Computed values

Crystal & Space group & Theory & Result \\
\hline
YAgSnCl6 & P-31c & r²SCAN+rVV10 & Cl 3p PDOS per atom integrated over occupied states 5.5; Cl 3p-band center vs. VBM (occupied states) -2.97 eV \\
titanium(IV) oxysulfate (TiO(SO$_{4}$)) & C2/c & r²SCAN & bulk-to-shear modulus ratio 1.51; longitudinal wave speed c$_{L}$ 6.56 km s⁻¹; transverse elastic wave velocity v$_{t}$ 3.89 km s⁻¹; average sound velocity 4.31 km s⁻¹; θ$_{Debye}$ 560 K; minimum phonon thermal conductivity 1.5 W/m·K \\
Pt$_{6}$BBi$_{2}$ & C2/m & r²SCAN & plasma frequency 3.32 eV; r.m.s. Fermi speed 4.20 ×10⁵ m/s; ρ$_{0λ}$ product 21.1 ×10⁻¹⁶ Ω m²; minimum unscreened plasma frequency 3.17 eV; highest plasma frequency ω$_{p}$ in any direction 3.51 eV; resistivity–mean free path product along the best axis 18.8 ×10⁻¹⁶ Ω m² \\
Ge$_{3}$F$_{8}$ & P2$_{1}$/c & r²SCAN+rVV10 shifted to the HSE06 gap & threshold energy for direct absorption of 1 per micrometer 5.97 eV; calculated absorption onset relative to the band gap 0.10 eV; threshold energy for direct absorption of 10 per micrometer 6.38 eV; 589 nm absorption coefficient due to k-conserving transitions 0.00 per μm; theoretical maximum power conversion efficiency of a 0.5 μm thick solar cell from direct absorption 0.0 % \\